With transition-state theory on HSE06-D3(BJ)//r²SCAN+rVV10, we obtain for the reaction GeH4(g) → GeH3* + H* (dissociative adsorption; GeH3 goes to the Ge atom and H to the Si atom) at neighbouring atoms of two dimers in one row (bare Si and bare Ge) on clean Si(001)-2x1 (2.36 nm² cell) (remark: r2SCAN+rVV10 missed its lab check on barriers; a state with two lone dangling bonds may have a lower, spin-polarized form) a log₁₀ of the rate of crossing the barrier from the gas, per free site, in s⁻¹, at p = 1 Torr and T = 400 °C of 2.2, a log₁₀ of the rate of crossing the barrier from the gas, per free site, in s⁻¹, at p = 1 Torr and T = 600 °C of 2.4, a log₁₀ of the rate of crossing the barrier from the gas, per free site, in s⁻¹, at p = 1 Torr and T = 800 °C of 2.6, a log₁₀ of the rate of crossing the barrier from the gas, per free site, in s⁻¹, at p = 1 Torr and T = 1000 °C of 2.7, a log10 k (s⁻¹) for barrier crossing from the adsorbed state, 400 °C of 8.0 and a log10 k (s⁻¹) for barrier crossing from the adsorbed state, 600 °C of 9.0.
Calculations on ruthenium substituting for hafnium (Ru$_{Hf}$) in monoclinic HfO$_{2}$ (net spin 1 μB at charge -1 and 0 μB at charge -2) with HISS + one-dimensional multiphonon theory with HSE06 coupling (remark: depends on where the coupling is taken; such values missed their lab check badly, and real capture can be far faster) yield a σ$_{n}$ (direct multiphonon, 300 K, q = -1) of 1.3e-23 cm².
With r²SCAN, we obtain for Ta-site Li in amorphous Ta$_{50}$Si$_{20}$N$_{30}$ (mean over sites) (remark: not checked against measurements; a learned potential made the glass; sites were chosen for an easy hop of the host's atom) an attractive interaction energy with a neighbouring Ta vacancy (negative if repulsive) of 0.22 eV.
With scalar-relativistic MP2, we obtain for the boron–bromine neutral-atom pair in isolation (lowest electronic state found, relative to the separate atoms) (remark: not checked against measurements) an E$_{int}$ at R = 0.9 Å of 57.36 eV, an E$_{int}$ at R = 1 Å of 34.72 eV, an E$_{int}$ at R = 1.1 Å of 19.73 eV, an E$_{int}$ at R = 1.2 Å of 10.00 eV, an E$_{int}$ at R = 1.3 Å of 3.825 eV and an E$_{int}$ at R = 1.4 Å of -0.009 eV.
Calculations on MoF6 adsorbed on TiN(111), with a full layer of O in the places of the next N, and H on one O in three (coverage 1.08 per nm², intact) with vdW-DF2 (remark: an idealized termination; a bond of the surface opens) yield a min. d(Mo–Ti), adsorbate Mo to surface Ti of 2.61 angstrom.
With HSE06 on r²SCAN geometries, we obtain for an O atom (bonded to 1 In, 1 Ga and 1 Zn; 2.85 Å from the defect) at an O vacancy holding one H (charge +1; as H on metal; the missing O was bonded to 1 In, 1 Ga and 1 Zn; nearest metals Zn at 1.9 Å, Ga at 2.0 Å, In at 2.2 Å, Ga at 2.6 Å and Ga at 2.9 Å) in InGaZnO$_{4}$ (amorphous) (remark: such values missed their lab check; a learned potential made the glass) a C_Q(¹⁷O) of 5.37 MHz.
Calculations on atomic Ir adsorbed on Ir(111) precovered with 7.8 CO per nm² (1.03 nm² cell) with rev-vdW-DF2 (remark: this method missed its lab check on clean surfaces) yield a formation energy with respect to Ir(s) of 2.02 eV and a ΔE$_{ads}$ relative to the clean surface (positive = weaker adsorption) of 0.19 eV.
With rev-vdW-DF2, we obtain for SiH$_{4}$ on the Si-terminated (021) facet of TiSi$_{2}$ in the C49 structure (axis convention a < c < b) a minimum bond length from adsorbed-species hydrogen to surface titanium of 1.94 angstrom and a maximum Si–H bond distance in the adsorbate of 1.54 angstrom.
With HSE06 ΔSCF on r²SCAN geometries, we obtain for an In atom (neighbours O at 2.06, 2.10, 2.11, 2.14 and 2.17 Å; nearest metal Zn at 3.03 Å; 2.34 Å from the defect) at an O vacancy (charge +2; the missing O was bonded to 4 In; nearest metals In at 2.3 Å, In at 2.3 Å, In at 2.3 Å, In at 2.5 Å and In at 3.3 Å) in amorphous In-Zn mixed oxide with a molar In-to-Zn ratio of 1:1 (remark: not checked against measurements; a learned potential made the glass; the structure isn't a minimum in HSE06; includes a lasting rearrangement of the glass; without the cell's charged background, about 0.2 eV higher per unit of positive charge) an In 3d core-level shift (CLS) from the mean In binding energy in the pristine film of -0.26 eV.
Calculations on electron-impact cracking of SF$_{4}$Br gas to SF$_{3}$Br⁺ + F + 2e⁻ with CCSD(T)//ωB97X-D3(BJ) (remark: not checked against measurements; a species has a lower, rearranged form; the neutral has a lower form) yield a thermodynamic threshold energy at 0 K of 11.07 eV.
With optB88-vdW//rev-vdW-DF2, we obtain for the cleavage of adsorbed SiIOCH(CH$_{2}$N(CH$_{3}$)$_{2}$)(CH$_{3}$) into surface-bound 1-dimethylamino-2-propoxide and SiI on the silicon-terminated (111) face of NiSi$_{2}$ (dmap: 1-dimethylamino-2-propoxide) (remark: not checked against measurements) a reaction energy relative to isolated adsorbed species, without coadsorbate interactions of -0.31 eV.
With CCSD(T)//ωB97X-D3(BJ), we obtain for the gas-phase dissociative ionization e⁻ + RuCpH → RuH⁺ + Cp + 2 e⁻ (remark: not checked against measurements; a large triples correction; a ground state's spin is unsure) a thermodynamic threshold energy at 0 K of 12.23 eV.
With transition-state theory on r²SCAN+rVV10 (no better than guessing on published processes), we obtain for the initial uptake of tricarbonyl(trimethylenemethane)ruthenium after the inhibitor butanal (100 Pa; a full layer wherever it stays) on adsorbate-free Ru(0001) versus β-phase Si$_{3}$N$_{4}$(0001) with coverages of 6.0 OH nm⁻² and 6.0 NH nm⁻² (precursor at 10 Pa) (remark: this method missed its lab check on sticking probabilities; first steps on ideal surfaces, not a film's selectivity; the slab has a lower form; this approach missed its lab check on selectivity; uptake on Ru(0001) may be too high; uptake on hydroxylated Si3N4 may be too low) a log10 of the uptake rate on Ru(0001) over that on hydroxylated Si$_{3}$N$_{4}$ at 150 °C of 3.7 and a log10 of the uptake rate on Ru(0001) over that on hydroxylated Si$_{3}$N$_{4}$ at 250 °C of 3.8.
Calculations on Ge on Si's site next to interstitial N in diamond cubic Si (space group Fd-3m) (charge 0, spin 1/2, about Cs symmetry, nucleus: Ge with 4 Si at 2.41 to 2.49 Å, part of the defect, 3.98 Å from the atom with the most spin) with HSE (remark: the isotropic part lacks core polarization) yield a ⁷³Ge Fermi contact hyperfine interaction of 0.01 MHz and an anisotropic ⁷³Ge hyperfine coupling constant b (A∥ = a + 2b) of 0.04 MHz.
With ωB97M-V//ωB97X-D3(BJ), we obtain for gaseous SbI2 (name: antimony diiodide) (remark: not checked against measurements; probably a little low, as the bonds to iodine come out too short) an electron affinity at the fixed neutral geometry of 1.94 eV.
With rev-vdW-DF2, we obtain for F at the coincidence interface of Rh(111) with two sheets of graphene (one solute atom per 0.81 nm², matched at 13:16 surface cells, rotated by 13.9°, graphene strained by -1.6% and -1.6%) (remark: the same calculation in r2SCAN missed its lab check; an idealized interface, with no sites tried inside the graphene) a change in ideal work of separation per segregant atom, Rice-Wang thermodynamic model, segregant on the Rh fracture surface (negative if embrittling) of -0.60 eV.
With r²SCAN on r²SCAN+rVV10 geometries, we obtain for the 180° DW on (010) in o-Hf$_{0.125}$Zr$_{0.875}$O$_{2}$ (Pca21) (with the tetragonal pattern reversed and the polar layers in register, which is locally Pbca, one random arrangement of 168 sites) (remark: not checked against measurements) a γ$_{DW}$ of -11 mJ/m² and a mean barrier for the wall to move one step, held flat (with oxygen crossing the cation plane) of 218 mJ/m².
Calculations on the polar Pca2₁ phase of Hf$_{0.5}$Zr$_{0.5}$O$_{2}$ with 3.12 cat.% Ca and compensating vacancies on 1.56% of O sites ((001) film at +1% biaxial strain, one quasi-random Zr16Hf15CaO63 cell, uniform polarization reversal with oxygen crossing the cation planes, through Pbcm) with GGA-PBEsol (remark: the same calculation in r2SCAN+rVV10 missed its lab check; real films switch at far lower fields) yield an intrinsic coercive field from the maximum slope of the switching path, forward of 16.8 MV/cm and an intrinsic coercive field from the maximum slope of the switching path, backward of 16.8 MV/cm.
Calculations on Ni2In3 (space group P-3m1) (r2SCAN structure) with PBEsol + Boltzmann transport with a constant mean free path (remark: the same calculation in r2SCAN missed its lab check) yield an apparent charge-carrier density from the modulus of the mean Hall constant at 295 K of 2.97 ×10²² cm⁻³ and a ratio of Hall mobility to mean free path (in nm) at 295 K of 1.48 cm²/(V s).
Calculations on an O atom (bonded to 2 In and 1 Ga at 1.80 to 2.15 Å) (the lower in coupling of 2 such) in amorphous In-Ga-Zn-O (In:Ga:Zn = 2:1:1) (defect-free, quenched sample 3) with HSE06 on r²SCAN geometries (remark: such values missed their lab check; a learned potential made the glass) yield a C_Q(¹⁷O) of 5.56 MHz.
With PBE0-D3(BJ)//ωB97X-D3(BJ), we obtain for the gas-phase ligand-exchange reaction InCl$_{3}$ + Si$_{2}$H$_{6}$ → InHCl$_{2}$ + SiH$_{3}$SiH$_{2}$Cl (remark: not checked against measurements) an enthalpy of reaction at 298 K of 1.8 kJ mol⁻¹.
Calculations on gadolinium substituting for magnesium (Gd$_{Mg}$) in periclase (MgO) (charge +1, no free-carrier scattering, 1e20 defects/cm³) with r²SCAN + T-matrix and Boltzmann transport (remark: this method missed its lab check on dopants that give free carriers; the defect's scattering is probably a little low) yield a k$_{L}$ (T = 200 K) of 48.9 W/mK, a k$_{L}$ (T = 400 K) of 28.2 W/mK and a k$_{L}$ (T = 600 K) of 19.3 W/mK.
With RPBE//r²SCAN+rVV10, we obtain for the reaction MoO2Cl2 → MoO2Cl* + Cl* on bare Pt(111) (1.07 nm² cell) (remark: r2SCAN+rVV10 missed its lab check on barriers; a higher saddle may lie on the way; a lower path may exist; its electronic state is in doubt) a ΔE‡ relative to the separated reactants of 0.48 eV.
With harmonic transition-state theory on RPBE//rev-vdW-DF2, we obtain for the elementary step C$_{2}$H$_{4}$* + * → CH$_{2}$CH* + H* on TaSi$_{2}$(10$\bar{1}$2) with Si termination a log10 of the rate constant of the forward reaction in s⁻¹ at 200 °C of 6.2, a log10 of the rate constant of the forward reaction in s⁻¹ at 300 °C of 7.5, a log10 of the rate constant of the forward reaction in s⁻¹ at 400 °C of 8.4, a log10 of the reverse rate coefficient in s⁻¹ per surface site at 300 °C, for unit coverages of the reacting species of 6.2 and a log10 of the probability of reaction per surface impingement from the gas at 300 °C of -7.0.